Calculated properties

With r²SCAN+D4, we obtain for SCl4 [P-1, #2] a theoretical min. direct gap of 2.71 eV. With r²SCAN+U, we obtain for Y2Mn6O9 [C2/m] a ρ_calc of 5.17 g/cm³ and an energy relative to the most stable decomposition products of 62 meV per atom. With r2SCAN, we obtain for ThReO4(PO4) [I-4m2, #119] an enthalpy of formation of -2.56 eV per atom. With HSE06, we obtain for ferroelectric NaNO2 an enthalpy of formation of -0.85 eV per atom. As measured, it has a formation enthalpy of -359 kJ/mol (rhombic, 298 K).